Simulation summary

Within r2SCAN+rVV10 on rescaled rev-vdW-DF2 geometries, the Mo(100) slab with a single Cu-for-Mo substitution at 1.4 Å depth (remark: the same calculation in rev-vdW-DF2 missed its lab check on pure metals) is found to have an energy to replace one molybdenum atom with copper using the elemental solids as reservoirs of 1.40 eV and a segregation energy ΔE_seg referenced to a like site 4.6 Å beneath the surface (negative values favour this site) of 0.00 eV.
Within rev-vdW-DF2, Cu in place of one Mo atom 5.0 Å below the Si-terminated tetragonal MoSi2(112) surface (remark: this method missed its lab check on pure metals) is found to have an energy to replace one molybdenum atom with copper using the elemental solids as reservoirs of 2.85 eV.